Calculated properties

- Sc2HfO5 [#63]: HSE06 hybrid DFT calculated E_g 6.6 eV
- Sc4AlN2Cl [P63/mmc]: r2SCAN meta-GGA formation enthalpy -1.5 eV/atom
- Ni2Pt [#139]: r2SCAN meta-GGA bulk modulus 230 GPa
- rhombohedral indium sesquioxide: G0W0 with spin-orbit coupling calculated E_g 3.0 eV; vs experimental value: optical gap = 3.7 eV (corundum (α))
- Nb5Ge3 [I4/mcm]: DFT (PBEsol) volumetric mass density 8.61 g/cc, E_hull (compound itself excluded from the hull) -35 meV atom⁻¹, DOS at the Fermi level 0.44 per eV per atom; vs experimental value: density = 8.55 g/cm³ (W5Si3 type, X-ray density)
- Sr-åkermanite (Sr2MgSi2O7) [P-421m]: an estimate of Eu²⁺'s light (r2SCAN+U ΔSCF and a learned potential's force constants) estimated energy difference between the Eu(II) absorption and emission maxima 0.33 eV, predicted full width at half maximum of Eu²⁺ emission at 300 K 236 meV
- Ca2Sc2O5 [#63]: PBE0 calculated min. direct gap 5.86 eV, volumetric mass density 3.73 g/cc, E_hull (compound itself excluded from the hull) 34 meV atom⁻¹
- YPdSb [#62]: r2SCAN+rVV10 modulus of rigidity (G) 41 GPa, Young's modulus 110 GPa